Calculations on the reaction SiH3N(CH3)2* → N(CH3)2* + SiH3* on Si-terminated IrSi(011) (axes b < a < c) precovered with 2.5 CH2CHCH2 per nm² (1.57 nm² surface supercell) with harmonic transition-state theory on optB88-vdW//rev-vdW-DF2 (remark: the same calculation in rev-vdW-DF2 missed its lab check on clean surfaces' barriers; the layer rearranges into a higher form than its reference, and a lower one may exist; the path may rise further; any barrier to entering the layer is left out; only an estimate, as no saddle converged; may be too fast, as any rise to the separated fragments isn't counted) yield a log10(reaction probability per collision from the gas) at 300 °C, site blocking by the layer ignored of -4.8.
With PBEsol on r2SCAN geometries, we obtain for the recoil ejection of C from the surface of 4H-SiC(0001), with one OH on each top Si atom (0.98 nm² slab at 0 K, C launched along the outward normal from 2.67 Å below the top atom, 4 bonds to substrate Si) (remark: not checked against measurements) an unrelaxed binding energy of C (cost of removal as a neutral atom, all atoms fixed) of 13.63 eV.
With PBEsol, we obtain for the band of the Hf-O stretch of O bonded to Hf and Si (mixed with the skeletal bend at Si bonded to two C, N and O; one mode per cell) at the reacting site after the step O-H* + SiMe2(NMe2)2 → O-SiMe2(NMe2)* + HNMe2 on hydroxylated monoclinic HfO2(-111), with 2.3 terminal OH and 2.3 bridging OH per nm² (1.3 nm² cell) (remark: the product may have lower forms) a mean internuclear distance r of the bonds taking part in the stretch of 2.046 Å.
With ωB97X-D3(BJ), we obtain for the initial complex formed between MoOF$_{4}$ and H$_{2}$O$_{2}$ in the gas phase before protolytic cleavage to MoO(OOH)F$_{3}$ and HF (singlet spin state) a Mo-F bond length (bond that breaks during the reaction) of 1.87 Å, a Mo-F Mayer bond order (bond broken by the reaction) of 0.81, a H-O bond length (bond that breaks during the reaction) of 0.98 Å, a H-O Mayer bond order (bond broken by the reaction) of 0.95, a Mo–O separation for the bond created by the reaction of 2.44 Å and a Mayer bond index of the Mo-O bond that the reaction creates of 0.30.
With non-spin-polarized r2SCAN+rVV10//rev-vdW-DF2, we obtain for the elementary step CFO* + * → CF* + O* on Pt(111) (remark: the same calculation in rev-vdW-DF2 missed its lab check; these minima needn't be the lowest) an intrinsic forward barrier from the minimum immediately before the transition state of 2.177 eV and a reverse barrier from the local minimum just after the transition state of 1.119 eV.
Calculations on interstitial H at the 1/2⟨111⟩ edge dislocation in Ta in Im-3m, No. 229 (b = 1/2⟨111⟩, line direction ⟨112⟩, slip plane (110), defect spacing of 8.0 Å along the line) with PBEsol (remark: the same calculation in r2SCAN missed its lab check) yield a dislocation binding energy E$_{b}$ (E$_{b}$ > 0 means attraction) of 0.20 eV.
With ωB97X-D3(BJ), we obtain for the gas-phase protolysis Ni(acac)2 + CH3CH(CH3)OH → Ni(CH3CH(CH3)O)(acac) + Hacac (Hacac: acetylacetone (enol), acac: acetylacetonate) (remark: a ground state's spin is unsure) a R_Ni–O (reacting bond in reactant 1) of 1.93 Å, a Mayer bond index for the Ni-O bond that reacts in the first reactant of 1.03 and a Ni partial charge in the first reactant (Hirshfeld scheme) of 0.42 e.
With HSE06 on r2SCAN geometries, we obtain for an In atom (bonded to 5 O; to 6 O without the defect; 2.80 Å from the defect) at an O vacancy holding one H (charge -1; as H on metal; the missing O was bonded to 3 In and 1 Ga; nearest metals In at 1.8 Å, Ga at 1.9 Å, In at 2.4 Å, In at 2.8 Å and In at 3.4 Å) in amorphous In-Ga-Zn oxide (In:Ga:Zn = 10:1:1) (remark: such values missed their lab check, which had only other elements; a learned potential made the glass; it may ionize in a larger cell; metals trap two of the electrons, and in HSE06 such forms are almost never as stable as charge +1) a C_Q (e²qQ/h) of ¹¹⁵In of 324 MHz.